[LAK on r2SCAN geometries] In-Zn-O in the amorphous phase (In:Zn at. ratio 1:2), O atom (bonded to 3 In and 2 Zn; 3.59 Å from the defect) at interstitial H (charge -1; as H on metal; nearest metals Zn at 1.6 Å, In at 2.3 Å, In at 2.5 Å, Zn at 2.8 Å and In at 3.1 Å) (remark: such values missed their lab check; a learned potential made the glass; the structure isn't a minimum in HSE06; usually not the lowest form at this charge; includes a lasting rearrangement of the glass): ¹⁷O quadrupolar coupling constant C_Q = -1.56 MHz
[a collision-limit estimate on r2SCAN-D4//PBE0-D3(BJ)] gas-phase reaction PtCl2(cod) → PtCl(cod) + Cl, cod: 1,5-cyclooctadiene (remark: not checked against measurements): log10 k_∞ (s⁻¹), upper bound, 200 °C = -22.0, log10 k_∞ (s⁻¹), upper bound, 300 °C = -15.0, log10 k_∞ (s⁻¹), upper bound, 400 °C = -10.2
[r2SCAN meta-GGA] Ni substituting for Al at the Σ3 (112)[1-10] symmetric tilt grain boundary in CsCl-type NiAl, substituting on the most compressed Al site, one antisite atom per 0.80 nm² (remark: not checked against measurements): impurity segregation energy with respect to a substitutional lattice site in bulk NiAl (negative if bound) = 0.01 eV
[r2SCAN+rVV10] amorphous SiO2 with a methylated surface, used as a model of SiOCH, having 2.8 Si-CH3 and 1.4 OH per square nanometer, full inhibitor layer of phenol (bound by phenol → C6H5O* + H*, opening a bond of the surface), surface cell area 1.45 nm², 3.4 molecules nm⁻² (remark: this method missed its lab check on layers' densities and losses; one patch of a glass that a learned potential made; the layer with a gap isn't in its best packing; the slab may have a lower form; this layer may not form): reaction energy for refilling the vacancy left by the most weakly bound molecule = -1.88 eV
[rev-vdW-DF2] C2H4 adsorbed on Si-terminated tetragonal MoSi2(112): change in zero-point energy upon adsorption = 0.07 eV, Bader net charge Q_ads = -1.15 e, work function change upon adsorption at one adsorbate per 1.24 nm² = -0.24 eV, largest harmonic frequency of the adsorbed species = 3005 1/cm
[LAK on r2SCAN geometries] amorphous InGaZnO4 of low density (5.24 g/cm³), Zn atom (bonded to 4 O; 3.49 Å from the defect) at an O vacancy holding one H (charge -1; as H on metal; the missing O was bonded to 1 Ga and 2 Zn; nearest metals Zn at 1.3 Å, Zn at 1.6 Å, Ga at 1.7 Å, In at 3.1 Å and Zn at 3.5 Å) (remark: such values missed their lab check; a learned potential made the glass; metals trap two of the electrons, and in HSE06 such forms are almost never as stable as charge +1): nuclear quadrupole coupling constant C_Q of ⁶⁷Zn = -16.9 MHz
[r2SCAN+rVV10] bare Mo(110), C atom (bonded to 3 H and C; one of 3 alike) of intact adsorbed (2,4-dimethylpentadienyl)(ethylcyclopentadienyl)ruthenium, coverage 0.89 per nm² (remark: partly dissociated, with a bond stretched by over 18%): C-H bond distance = 1.09 Å, bond distance R(C–C) = 1.53 Å, Δz above the uppermost heavy atom of the adsorbate-free surface = 6.0 Å
[ωB97M-V//r2SCAN+rVV10] SiCl4 adsorbed on amorphous Ta2O5 with 4.7 OH per nm², coverage 0.79 per nm², reacted: split into SiCl3 (on O) and Cl (unbound), 1 Si-Cl bond opened (remark: not checked against measurements; one small patch, and a learned potential made the glass; the surface is metastable, as it has a lower form; other products may be lower): reactive chemisorption energy, gas-phase reference (negative = exothermic) = -1.70 eV
[rev-vdW-DF2] the reaction SiN(C(CH3)(NCH3))(CH3)* → Me-amd* + Si* on Co/Si-terminated CoSi(100), Me-amd: N,N'-dimethylacetamidinate (remark: not checked against measurements): surface reaction energy ΔE, each adsorbate in its own cell = -0.48 eV
[rev-vdW-DF2 on r2SCAN+rVV10 geometries] amorphous Nb2O5 network, reaction Nb-O + H2O → Nb-OH + H-O of one molecule with one Nb-O bond, averaged over 3 representative bonds (remark: the same calculation in r2SCAN+rVV10 missed its lab check on reaction energies; a learned potential made the glass; the search is unsure in glasses with a metal; at some sites the attacked bond doesn't fully break): ΔE_rxn (vs. free molecule + empty glass, negative = favourable) = -0.12 eV
[transition-state theory on optB88-vdW//r2SCAN+rVV10] Cu2O(100) with 5.6 bridging OH per nm² (a model of copper's native oxide), HfCl4 adsorbed on a full inhibitor layer of bis(dimethylamino)dimethylsilane (bound by SiMe2(NMe2)2 + H* → SiC4H12N* + C2H7N; 1.4 per nm²), 1.43 nm² cell, gas at 10 Pa (remark: not checked against measurements; with estimated vibrations): log10 of the fractional coverage of physisorbed or chemisorbed intact molecules in equilibrium with the gas at 250 °C, not counting reactions = -0.1
[r2SCAN with a full core hole] a-In–Ga–Zn–O with cation ratio In:Ga:Zn = 1:1:4, O atom (neighbours Ga at 1.91 Å (which has 4 O), Ga at 1.91 Å (4 O), Zn at 2.08 Å (4 O), In at 2.31 Å (5 O)), non-defective cell, melt-quench realization 2, spectrum broadened by 1 eV, photon energies calibrated using the experimental ZnO peak (remark: not checked against measurements; a learned potential made the glass): cross-section at the top of the only O K-edge NEXAFS peak = 1.37 Mb